DFT results

We ran r2SCAN with HSE06 band edges on the Ge$_\text{C}$ defect in 3C-carborundum (growth conditions chosen to minimise the dopant's formation energy, chemical potentials of 0 eV (Ge) and -0.59 eV (C) referenced to the elements) (remark: not converged with the cell's size; not checked against measurements) and found that its formation energy with Fermi level at valence band top (charge +1) is 3.40 eV, its formation energy with Fermi level at valence band top (charge 0) is 4.06 eV and its formation energy with Fermi level in mid gap is 4.06 eV.
When gaseous As(vinyl)Cl2 is calculated with PBE0-D3(BJ), the As-C distance (centre to ligand) is 1.927 Å, the As-Cl distance (centre to ligand) is 2.185 Å, the intrinsic atomic orbital charge on the central As is 0.75 e and the Bader charge on the central As is 1.24 e.
We ran HSE06 on r2SCAN geometries on a Ga atom (bonded to 5 O at 1.85 to 2.15 Å) in Ga$_2$O$_3$ (amorphous) (quenched structure 1, no defects) (remark: such values missed their lab check; a learned potential made the glass) and found that its quadrupole coupling C_Q of ⁷¹Ga is 18.2 MHz.
When the Zr-Ir-Sn compound ZrIrSn (space group P$\bar{6}$2c) (r2SCAN-relaxed structure) is calculated with r2SCAN + Boltzmann transport with a constant mean free path (remark: this method missed its lab check; so anisotropic that a polycrystal's value can lie far from the mean), the ordinary weak-field Hall coefficient at 295 K (negative if electron-like) (field along a) is -9.94 ×10⁻¹⁰ m³/C, the ordinary weak-field Hall coefficient at 295 K (negative if electron-like) (field along c) is -18.1 ×10⁻¹⁰ m³/C and the ordinary weak-field Hall coefficient at 295 K (negative if electron-like) (averaged over directions) is -12.7 ×10⁻¹⁰ m³/C.
We ran HSE06 on r2SCAN geometries on the 90° Shockley partial in zinc monosulfide (space group F$\bar{4}$3m) (Burgers vector 1/6⟨112⟩, line along ⟨110⟩, glide plane (111), core structure: glide set, unreconstructed, dipole array with cores 18 Å apart) (remark: this method missed its lab check) and found that its highest filled level above the bulk valence band (over both cores, with a bulk gap of 3.38 eV) is 1.72 eV and its lowest empty level above the bulk valence band (over both cores, with a bulk gap of 3.38 eV) is 2.74 eV.
We ran HISS on H interstitial in low-density amorphous InGaZnO$_4$ (5.24 g/cm³) (168-atom supercell, sample 1, E$_F$ at the CBM, referenced to ½H$_2$) (remark: a learned potential made the glass; the activation energy is too high, to judge by measurements) and found that its lowest formation energy plus long-range migration barrier (charge +1) is 0.86 eV.
When the Σ17 (334)[1-10] symmetric tilt grain boundary in bcc Nb is calculated with DFT (r2SCAN) (remark: this method missed its lab check), the grain boundary energy is 1.122 J/m² and the excess volume per area is 0.08 Å.
We ran DFT (r2SCAN) on an O vacancy holding one H (charge 0; as H on metal; the missing O was bonded to 3 In; nearest metals In at 1.7 Å, Zn at 2.4 Å, In at 2.5 Å, Zn at 2.5 Å and Zn at 3.2 Å) in a-InZnO (In:Zn = 2:1) (remark: not checked against measurements; a learned potential made the glass; the structure isn't a minimum in HSE06; it may ionize in a larger cell; this form is never the stable one in HSE06) and found that its standard deviation of the whole ESR pattern from In, Ga and H hyperfine splittings is 346.0 mT, its standard deviation of the whole ESR pattern from In, Ga and H hyperfine splittings (without the nucleus that adds most) is 16.2 mT and its participation ratio of the spin (as a share of a cell of about 170 atoms) is 0.040.